Computed values

4H-SiC [P63mc], vanadium (V, which isn't a vacancy) on Si's site next to interstitial H, 4H polytype, charge +1, spin 1/2, on the quasi-cubic site of Si, about C1 symmetry, nucleus: H with 1 C at 1.09 Å and 1 V at 1.85 Å, part of the defect, 1.85 Å from the atom with the most spin / HSE06 hybrid DFT / smallest-magnitude principal value of the ¹H hyperfine tensor -17.9 MHz / ¹H hyperfine parameter A_2 (principal values ordered by magnitude) 19.8 MHz / strongest principal component of the ¹H hyperfine interaction -20.1 MHz
HfZrO4 (HZO) [Pc], H interstitial defect adjacent to Hf-site Al, polar orthorhombic phase, Hf and Zr in alternate (001) planes, charge +1, spin 1/2, about C1 symmetry, nucleus: H with 1 O at 0.98 Å and 1 Zr at 2.45 Å, part of the defect, 3.08 Å from the atom with the most spin / HSE06 hybrid DFT (remark: a lower, rearranged state exists) / smallest-magnitude principal value of the ¹H hyperfine tensor 0.08 MHz / ¹H hyperfine parameter A_2 (principal values ordered by magnitude) -6.12 MHz / strongest principal component of the ¹H hyperfine interaction 9.55 MHz